First-principles data

Within HSE06, CuZn7Ni8O16 (C2/m) is found to have a volume per atom of 9.4 A^3/atom. Within r2SCAN, harmonic, Ti2VC3 (P-3m1, trigonal) is found to have a lowest zone-center optical phonon frequency from r2SCAN (imaginary modes shown as negative) of 180 cm⁻¹, a highest Γ-point phonon frequency without LO-TO splitting (r2SCAN) of 706 cm⁻¹, a DFT (r2SCAN) frequency of the lowest-lying period-doubling lattice mode (imaginary taken as negative) of 123 cm⁻¹, a largest imaginary phonon frequency (r2SCAN, given as negative, 0 if none) of 0 cm⁻¹, a highest phonon frequency calculated with r2SCAN of 753 cm⁻¹ and a ⟨ωph⟩ (r2SCAN) of 444 cm⁻¹. Within r2SCAN, HoFeCo (Imma, orthorhombic) is found to have a theoretical density of 9.87 g/cm³, an energy above the convex hull of competing phases of 12 meV per atom and a D(EF) of 0.50 per eV per atom. Within r2SCAN, TbNiSi2 (Cmcm, orthorhombic) is found to have a bulk modulus B of 132 GPa. Within r2SCAN+rVV10, a (0001)-oriented surface of TaBSe (R-3m, rhombohedral) is found to have a surface energy γ of 0.21 J m⁻². A (10-12)-oriented surface of Ce3Al4Si6 (P-3m1, trigonal) was studied in r2SCAN, where its surface energy γ equals 0.87 J m⁻². InVO2 (C2/m, monoclinic) was studied in r2SCAN+U (remark: the magnetic order is undecided), where its maximum local magnetic moment equals 1.51 μB, its Js equals 0.00 T and its absolute value of the spin polarization at EF equals 0.00 %. Within RPBE, a (100)-oriented surface of NaPd3B (Pm-3m, cubic) is found to have a RPBE adsorption energy of H of -0.17 eV. A (10-12)-oriented surface of Ta5Si3N (P6_3/mcm, hexagonal) was studied in r2SCAN, where its surface energy γ equals 2.34 J m⁻². Within r2SCAN, the (001) surface of Mn4N3 (P4/mmm) (slab: large) is found to have a ΔE_H* (r2SCAN) of -0.31 eV, a ΔE_N* (r2SCAN) of 1.32 eV and a r2SCAN-calculated ΔΔE_ads(H − N) of -1.63 eV. NaZn2InTe4 (I-42m) was studied in r2SCAN+rVV10, where its E_form equals -0.57 eV/atom. YIr4B4 (P4_2/nmc, tetragonal) was studied in r2SCAN, where its E_form equals -0.55 eV/atom.